Simulation summary

Formula; System; Functional; Remark; W 4f7/2 core-level binding energy relative to EF (calibrated against one experimental peak) [eV]; W 4f7/2 binding energy shift relative to the substrate peak [eV]; W 4f7/2 XPS shift due to initial-state effects, measured from the substrate's own peak [eV]; Final-state component of the W 4f7/2 CLS (referenced to the substrate line) [eV]
bare (110)-oriented tungsten surface; "surface W atom (bonded to H and 10 W; level with the adsorbate-free surface's top heavy atom; one of 3 alike) beside reacted H2 (split into 2 × H (on W)), adsorbed at a surface density of 0.88 × 10¹⁴ per cm²"; r2SCAN ΔSCF on r2SCAN+rVV10 geometries; "its lab check passed, but had no case like this; other products may be lower"; 31.22; -0.18; 0.02; -0.20